First-principles data

Formula; Case; Method; Remark; Isotropic part of the ⁶⁷Zn hyperfine interaction [MHz]; ⁶⁷Zn hyperfine coupling Axx (smallest-magnitude principal value) [MHz]; Intermediate-magnitude principal value of the ⁶⁷Zn hyperfine tensor [MHz]; ⁶⁷Zn hyperfine principal value (largest in magnitude) [MHz]
InGaZnO4 (amorphous); "Zn atom (neighbours O at 1.89, 1.89 and 2.12 Å; H at 1.65 Å; nearest metal Ga at 2.89 Å; 1.65 Å from the defect) at an O vacancy holding one H (charge 0; as H on metal; the missing O was bonded to 2 Ga and 1 Zn; nearest metals Ga at 1.7 Å, Ga at 1.8 Å, Zn at 2.0 Å, Zn at 3.8 Å and In at 3.8 Å)"; HSE06 on r2SCAN geometries; "not checked against measurements; a learned potential made the glass; it may ionize in a larger cell; the isotropic part lacks core polarization; this form is never the stable one in HSE06"; 37.8; 33.1; 34.7; 45.6